r2SCAN+rVV10 predicts that a free-standing (101) slab of tetragonal (P42/nmc) ZrO₂ with 6 cation layers (planes indexed in a 3.6 Å × 3.6 Å × 5.2 Å cell, no surface passivation, 1 substitutional Ca (Zr site, 2nd cation layer) and 1 vacant O site per 45 Å² cell) (remark: not checked against measurements) has an average effective coordination number (ECN) of calcium atoms of 7.7, an average length of the bonds formed by calcium of 2.387 angstrom, a ⟨q_Bader⟩ of Ca of 1.60 e, a nearest oxygen vacancy–calcium distance of 4.05 angstrom and a mean bond-vector change far from the dopant atoms of 0.02 angstrom.
r2SCAN+rVV10 gives an unsupported 6-cation-layer (100) slab cleaved from ferroelectric o-HfO₂ (Pca21) (polar axis along c, 1×2 supercell, clean surfaces, 1 Ca substituting for Hf in the second cation layer, 1 O vacancy, both per 51 Å² supercell) (remark: not checked against measurements; includes a move of the O vacancy to the surface) an average effective coordination number (ECN) of calcium atoms of 6.4, an average length of the bonds formed by calcium of 2.334 angstrom, a ⟨q_Bader⟩ of Ca of 1.58 e, a nearest oxygen vacancy–calcium distance of 3.77 angstrom and a mean bond-vector change far from the dopant atoms of 0.03 angstrom.